First-principles data

According to HSE06 ΔSCF on r²SCAN geometries, a Zn atom (neighbours O at 1.92 and 2.05 Å; H at 1.77 Å; nearest metal Zn at 2.35 Å; 1.53 Å from the defect) at an O vacancy with one H 2.6 Å away (charge -1; as H on metal; the missing O was bonded to 1 Ga and 2 Zn; the metals nearest to the vacant site are Zn at 1.4 Å, Zn at 1.5 Å, Zn at 1.8 Å, Ga at 2.5 Å and Zn at 2.9 Å) in amorphous oxide of Ga and Zn in the atomic ratio 1:5 (remark: not checked against measurements; a learned potential made the glass; it may ionize in a larger cell; metals trap two of the electrons, and in HSE06 such forms are almost never as stable as charge +1; without the cell's charged background, about 0.2 eV higher per unit of positive charge) has a Zn 2p XPS binding energy shift vs. the mean over Zn atoms in the defect-free film of 0.39 eV.
At the LAK ΔSCF on r²SCAN geometries level, the nearest metal to an H on metal at an O vacancy holding two H (charge 0) in amorphous multicomponent oxide with In, Ga and Zn cations in a mole ratio of 2:1:2 (remark: not checked against measurements; a learned potential made the glass; most sites include a lasting rearrangement of the glass) shows a Zn 2p core-level shift (CLS) averaged over 4 Zn sites and referenced to the mean Zn binding energy in the defect-free film of 0.36 eV, a Zn 2p BE shift vs. the defect-free film's Zn mean (lowest of 4 Zn sites) of -0.22 eV, an Eb(Zn 2p, highest of 4 Zn sites) − Eb(Zn 2p, defect-free film mean) of 0.72 eV and a Zn 2p XPS BE shift variability between sites where the probed atom is Zn (1 SD, n = 4) of 0.43 eV.
At the LAK ΔSCF on r²SCAN geometries level, a Zn atom (with a share of the trapped electrons; neighbours O at 1.96, 2.07 and 2.07 Å; nearest metal Zn at 2.75 Å; 1.81 Å from the defect) at an O vacancy with one H 3.3 Å away (charge -1; as H on metal; the missing O was bonded to 2 In and 2 Zn; the metals nearest to the vacant site are In at 1.6 Å, Zn at 1.8 Å, Zn at 2.0 Å, Zn at 2.3 Å and Zn at 3.6 Å) in amorphous In-Ga-Zn oxide (In:Ga:Zn = 5:1:6) (remark: not checked against measurements; a learned potential made the glass; it may ionize in a larger cell; metals trap two of the electrons, and in HSE06 such forms are almost never as stable as charge +1; without the cell's charged background, about 0.2 eV higher per unit of positive charge) shows a Zn 2p XPS binding energy shift vs. the mean over Zn atoms in the defect-free film of -0.23 eV.
According to LAK ΔSCF on r²SCAN geometries, a Zn atom (neighbours O at 2.00, 2.01, 2.13 and 2.32 Å; H at 1.74 Å; nearest metal In at 3.11 Å; 1.74 Å from the defect) at an O vacancy with one H 3.3 Å away (charge -1; as H on metal; the missing O was bonded to 3 In and 1 Zn; the metals nearest to the vacant site are In at 1.8 Å, In at 1.9 Å, In at 2.0 Å, In at 3.4 Å and In at 3.5 Å) in amorphous oxide of In and Zn in the atomic ratio 2:1 (remark: not checked against measurements; a learned potential made the glass; metals trap two of the electrons, and in HSE06 such forms are almost never as stable as charge +1; without the cell's charged background, about 0.2 eV higher per unit of positive charge) has a Zn 2p XPS binding energy shift vs. the mean over Zn atoms in the defect-free film of 0.26 eV.
At the r²SCAN ΔSCF level, a Zn atom (neighbours O at 1.91, 1.96, 2.02 and 2.11 Å; nearest metal Zn at 2.77 Å; 2.35 Å from the defect) at interstitial H (charge +1; as a hydroxyl; nearest metals Zn at 2.2 Å, Zn at 2.4 Å, Zn at 2.4 Å, Zn at 2.5 Å and Zn at 3.2 Å) in amorphous multicomponent oxide with In, Ga and Zn cations in a mole ratio of 2:1:3 (remark: not checked against measurements; a learned potential made the glass; includes a lasting rearrangement of the glass; without the cell's charged background, about 0.2 eV higher per unit of positive charge) shows a Zn 2p XPS binding energy shift vs. the mean over Zn atoms in the defect-free film of 0.39 eV.
At the HSE06 ΔSCF on r²SCAN geometries level, a Zn atom (neighbours O at 1.83, 1.92 and 1.93 Å; nearest metal Zn at 2.78 Å; 2.28 Å from the defect) at an O vacancy (charge +2; the missing O was bonded to 1 In and 3 Zn; nearest metals Zn at 2.3 Å, In at 2.4 Å, Zn at 2.8 Å, Zn at 2.9 Å and Zn at 3.0 Å) in amorphous oxide of In and Zn in the atomic ratio 1:2 (remark: not checked against measurements; a learned potential made the glass; without the cell's charged background, about 0.2 eV higher per unit of positive charge) shows a Zn 2p XPS binding energy shift vs. the mean over Zn atoms in the defect-free film of 0.97 eV.
According to r²SCAN ΔSCF, As(Se) in zincblende ZnSe (space group F-43m) (charge -1, atom: Zn with 1 As at 2.36 Å and 3 Se at 2.49 Å, 2.4 Å from the defect) (remark: such values missed their lab check, which had only other elements) has a ΔBE(Zn 2p) vs. defect-free bulk of -0.80 eV, a Zn 2p initial-state CLS vs. defect-free bulk of -0.67 eV and a final-state contribution to the Zn 2p core-level shift relative to the perfect crystal of -0.13 eV.
According to HSE06 ΔSCF on r²SCAN geometries, a Zn atom (neighbours O at 1.88, 2.01 and 2.02 Å; H at 1.63 Å; nearest metal Zn at 2.72 Å; 1.63 Å from the defect) at an O vacancy with one H 3.4 Å away (charge -1; as H on metal; the missing O was bonded to 1 Ga and 2 Zn; the metals nearest to the vacant site are Zn at 1.6 Å, Zn at 1.7 Å, Zn at 2.1 Å, Zn at 2.2 Å and Zn at 3.3 Å) in amorphous multicomponent oxide with In, Ga and Zn cations in a mole ratio of 1:1:4 (remark: not checked against measurements; a learned potential made the glass; it may ionize in a larger cell; metals trap two of the electrons, and in HSE06 such forms are almost never as stable as charge +1; includes a lasting rearrangement of the glass; without the cell's charged background, about 0.2 eV higher per unit of positive charge) has a Zn 2p XPS binding energy shift vs. the mean over Zn atoms in the defect-free film of 0.21 eV.
According to HSE06 ΔSCF on r²SCAN geometries, a Zn atom (with a share of the trapped electrons; neighbours O at 1.96, 2.06 and 2.15 Å; nearest metal Ga at 2.43 Å; 6.21 Å from the defect) at interstitial H (charge -1; as a hydroxyl; nearest metals Ga at 2.3 Å, Zn at 2.4 Å, Zn at 2.6 Å, Zn at 2.7 Å and Zn at 3.0 Å) in amorphous oxide of Ga and Zn in the atomic ratio 1:2 (remark: not checked against measurements; a learned potential made the glass; metals trap two of the electrons, and in HSE06 such forms are almost never as stable as charge +1; includes a lasting rearrangement of the glass; without the cell's charged background, about 0.2 eV higher per unit of positive charge) has a Zn 2p XPS binding energy shift vs. the mean over Zn atoms in the defect-free film of -0.49 eV.
At the LAK ΔSCF on r²SCAN geometries level, a Zn atom (with a share of the trapped electrons; neighbours O at 1.93, 2.00 and 2.05 Å; nearest metal Zn at 2.43 Å; 4.16 Å from the defect) at interstitial H (charge -1; as a hydroxyl; nearest metals Zn at 2.4 Å, Zn at 2.4 Å, Zn at 2.5 Å, Zn at 2.6 Å and Zn at 2.6 Å) in amorphous oxide of In and Zn in the atomic ratio 1:5 (remark: not checked against measurements; a learned potential made the glass; it may ionize in a larger cell; metals trap two of the electrons, and in HSE06 such forms are almost never as stable as charge +1; includes a lasting rearrangement of the glass; without the cell's charged background, about 0.2 eV higher per unit of positive charge) shows a Zn 2p XPS binding energy shift vs. the mean over Zn atoms in the defect-free film of -0.28 eV.
According to r²SCAN ΔSCF, the nearest metal to an H on metal at an O vacancy holding one H (charge +1) in amorphous multicomponent oxide with In, Ga and Zn cations in a mole ratio of 1:2:1 (remark: not checked against measurements; a learned potential made the glass; without the cell's charged background, about 0.2 eV higher per unit of positive charge; some sites include a lasting rearrangement of the glass) has a Zn 2p BE shift vs. the defect-free film's Zn mean (lowest of 4 Zn sites) of -0.27 eV and an Eb(Zn 2p, highest of 4 Zn sites) − Eb(Zn 2p, defect-free film mean) of 0.56 eV.
According to HSE06 ΔSCF on r²SCAN geometries, a Zn atom (with a share of the trapped electrons; neighbours O at 1.94, 1.94 and 2.37 Å; nearest metal Ga at 2.36 Å; 1.82 Å from the defect) at an O vacancy with one H 4.0 Å away (charge -1; as H on metal; the missing O was bonded to 2 Ga and 2 Zn; the metals nearest to the vacant site are Ga at 1.3 Å, Zn at 1.8 Å, Zn at 2.0 Å, Zn at 3.1 Å and Ga at 3.6 Å) in amorphous multicomponent oxide with In, Ga and Zn cations in a mole ratio of 1:3:6 (remark: not checked against measurements; a learned potential made the glass; metals trap two of the electrons, and in HSE06 such forms are almost never as stable as charge +1; includes a lasting rearrangement of the glass; without the cell's charged background, about 0.2 eV higher per unit of positive charge) has a Zn 2p XPS binding energy shift vs. the mean over Zn atoms in the defect-free film of 0.33 eV.
According to r²SCAN ΔSCF, a Zn atom (neighbours O at 1.95, 1.99, 2.11 and 2.26 Å; nearest metal Ga at 3.04 Å; 3.37 Å from the defect) at an O vacancy (charge +2; the missing O was bonded to 2 Ga and 2 Zn; nearest metals Ga at 1.8 Å, Ga at 2.0 Å, Zn at 2.1 Å, Zn at 2.6 Å and Zn at 3.4 Å) in amorphous oxide of Ga and Zn in the atomic ratio 1:1 (remark: not checked against measurements; a learned potential made the glass; without the cell's charged background, about 0.2 eV higher per unit of positive charge) has a Zn 2p XPS binding energy shift vs. the mean over Zn atoms in the defect-free film of 0.80 eV.
At the PBEsol ΔSCF on HSE06 geometries level, a Zn atom (bonded to 2 O at 1.95 to 1.97 Å and 1 Ga at 2.40 Å; 1.6 Å from the defect's centre; 0.6 Å into the amorphous InGaZn4O7 from the interface) at an O vacancy (charge 0; 2.0 Å into the amorphous InGaZn4O7 from the interface) in a stack of amorphous HfO₂ on an amorphous InGaZn₄O₇ substrate (remark: atoms' shifts narrowly missed their lab check; one small model of the interface; includes a wider rearrangement of the stack; atoms move off their sites) shows a ΔBE (Zn 2p, same atom, with defect minus without) of 0.26 eV, a Zn 2p core-level shift in the initial-state approximation, with respect to the same atom in the absence of the defect of 0.87 eV and a Zn 2p chemical shift due to final-state effects, relative to the same atom in the defect-free system of -0.61 eV.
According to PBEsol ΔSCF on HSE06 geometries, a Zn atom (bonded to 4 O at 1.92 to 2.26 Å; 2.6 Å from the defect's centre; 0.9 Å into the amorphous In3GaZn2O8 from the interface) at an O vacancy (charge +2; 0.4 Å into the amorphous Al2O3 from the interface) in a stack of amorphous Al2O3 on amorphous In3GaZn2O8 (remark: atoms' shifts narrowly missed their lab check; one small model of the interface; includes a wider rearrangement of the stack) has a Zn 2p core-level shift with respect to the mean binding energy in the interior of a-In₃GaZn₂O₈ without the defect of 0.87 eV, an initial-state contribution to the Zn 2p core-level shift relative to the mean line position inside defect-free amorphous In₃GaZn₂O₈ of 0.55 eV and a Zn 2p binding energy shift arising from final-state effects, relative to the average line inside the amorphous In₃GaZn₂O₈ in the absence of the defect of 0.32 eV.
According to LAK ΔSCF on r²SCAN geometries, a Zn atom (with a share of the trapped electrons; neighbours O at 2.00, 2.09 and 2.14 Å; nearest metal Zn at 2.47 Å; 1.85 Å from the defect) at an O vacancy holding one H (charge -1; as H on metal; the missing O was bonded to 1 In and 3 Zn; nearest metals Zn at 1.5 Å, Zn at 1.9 Å, In at 2.2 Å, Zn at 2.7 Å and Zn at 2.9 Å) in amorphous oxide of In and Zn in the atomic ratio 1:3 (remark: not checked against measurements; a learned potential made the glass; it may ionize in a larger cell; metals trap two of the electrons, and in HSE06 such forms are almost never as stable as charge +1; without the cell's charged background, about 0.2 eV higher per unit of positive charge) has a Zn 2p XPS binding energy shift vs. the mean over Zn atoms in the defect-free film of 0.12 eV.